DFT results

| compound | space group | system | method | remark | result |
|---|---|---|---|---|---|
| LaLuAg₂Cu₂Zn₆ | Imm2, #44 | under biaxial strain of +0.8% in the (010) plane | HSEsol | - | density of states N(E) averaged over approximately E_F ± 0.4 eV 0.396 states/eV per atom; strain energy per atom 1.126 meV/atom; direction-averaged in-plane stress σ_ip (positive for tension) 1.276 GPa |
| ordered Mg₀.₅Hg₀.₅Se | P3m1, #156 | - | hybrid DFT (HSE06) | - | E_form -0.9 eV per atom |
| KZrPO₅ | C2/c, #15 | - | r2SCAN+D3(BJ)-ATM | doubtful: it includes the strain energy of another functional's geometry | E_form -3.0 eV per atom |
| MgTiGa₂ | P4/mmm, #123 | - | PET-OMAD-S (machine-learned potential) | - | lowest Γ-point phonon frequency excluding acoustic modes (imaginary reported as negative) 141.9 cm^-1 |